Formula & Symmetry & System & Method & Remark & min. optical phonon freq. at Γ (imag. as negative) [cm^-1] \\
\hline
C₆H₉InF₃NO & #14 & - & rVV10 & - & -29.19 \\
LiTiRhPb & #216 & - & PBEsol & - & 165.0 \\
ZrTiV₃Pt & #160 & - & PET-OMat-S (machine-learned potential) & - & 132.1 \\
Pt₄PdNi₅ & #123 & - & PBEsol & - & 49.70 \\
Ti₃Fe₂Pt & #123 & - & EAM (force field) & doubtful: it relaxed to a cell whose proportions differ from the given one's by over 8% & 96.32 \\
Ga2SeS & R3m & +1% biaxial strain in the (0001) plane & PET-OMat-S+D3(BJ) (machine-learned potential) & - & 56.17 \\
ZnGa3AsTe4 & P1 & - & PET-OMAD-S (machine-learned potential) & - & 42.09 \\
Au2CuGa & Fm-3m & - & PET-MAD-S 1.6 (machine-learned potential) & - & 78.79 \\
GaSb-I & - & -0.8% biaxial strain parallel to (001) & r²SCAN & - & 226.1 \\
Al₂B₂PAs₃ & #8 & - & PET-OMat-S (machine-learned potential) & - & 79.49 \\
ZrSn₂S₃Se₃ & #8 & - & MACE-MPA-0+D3(BJ) (machine-learned potential) & - & 33.18 \\
Ba₃CaRu₂Se₉ & #164 & - & MACE-MPA-0 (machine-learned potential) & - & -97.81 \\
Cd₇Al & #225 & - & PBEsol+D3(BJ)-ATM & - & 44.02 \\
Pt2S3Te & P3m1 & - & rVV10 & - & 34.77 \\
LiH₃NBr & #4 & - & rev-vdW-DF2 & doubtful: the cell may not be fully relaxed & -56.32 \\
Ca2Co2SiN & Immm & - & MACE-MPA-0 (machine-learned potential) & - & 97.22 \\